First-principles data

We ran MACE-MPA-0 (machine-learned potential) on orthorhombic Cu3PdPt [Imm2] and found that its lowest q = 0 optical phonon frequency ν_opt (minus sign if imaginary) is 81.10 cm^-1. We ran MACE-MPA-0 (machine-learned potential) on monoclinic PbHf2KS6 [C2/c] and found that its lowest q = 0 optical phonon frequency ν_opt (minus sign if imaginary) is 38.40 cm^-1. When monoclinic C2H4N2NiO4 [P21/c] is calculated with rVV10 (remark: not the ground state), the lowest q = 0 optical phonon frequency ν_opt (minus sign if imaginary) is 48.78 cm^-1. When rhombohedral BiInK2I6 [R3] is calculated with MACE-MPA-0 (machine-learned potential), the lowest q = 0 optical phonon frequency ν_opt (minus sign if imaginary) is 25.34 cm^-1. When monoclinic Al4CuAg [C2/m] is calculated with PET-OMat-S (machine-learned potential), the lowest q = 0 optical phonon frequency ν_opt (minus sign if imaginary) is 68.64 cm^-1. We ran PET-OMat-S (machine-learned potential) on tetragonal Cu2PtMn [P4/mmm] and found that its lowest q = 0 optical phonon frequency ν_opt (minus sign if imaginary) is 134.4 cm^-1. We ran PBEsol on orthorhombic Ta2O5 (tantalum pentoxide) [Cmmm] (started as Cmmm) and found that its lowest q = 0 optical phonon frequency ν_opt (minus sign if imaginary) is 10.24 cm^-1, its mean high-frequency relative permittivity is 5.492 and its n_avg (long-wavelength limit, mean over directions) is 2.343. In experiments on Ta2O5 (phase not stated), the electronic permittivity is 4.84 (refractive index squared) and the refractive index is 2.27 (at 488 nm). When monoclinic Ru3CoW [Cm] is calculated with PET-OMat-S (machine-learned potential), the lowest q = 0 optical phonon frequency ν_opt (minus sign if imaginary) is 130.9 cm^-1. When triclinic C7H6N4S [P-1] is calculated with r²SCAN+D3(BJ), the lowest q = 0 optical phonon frequency ν_opt (minus sign if imaginary) is 48.39 cm^-1. When tetragonal SnSrNa2Se4 [I-42m] is calculated with PBEsol, the lowest q = 0 optical phonon frequency ν_opt (minus sign if imaginary) is -28.68 cm^-1. We ran PET-OMAD-S+D3(BJ) (machine-learned potential) on triclinic C8H6O4 [P-1] (at 2 GPa) and found that its lowest q = 0 optical phonon frequency ν_opt (minus sign if imaginary) is 73.68 cm^-1. We ran MACE-MPA-0 (machine-learned potential) on rhombohedral InAlMgGeO6 [R3] and found that its lowest q = 0 optical phonon frequency ν_opt (minus sign if imaginary) is 176.6 cm^-1.